| Formula | Symmetry | System | Theory | E_b of one added H atom [eV] | V(host + one H atom) − V(host) [Å³] | net cell magnetic moment change ΔM for one added H atom [Bohr magnetons] |
|---|---|---|---|---|---|---|
| weberite-type La3TaO7 | Cmcm | interstitial H (H_i) | r2SCAN | -1.82 | 4.0 | 1 |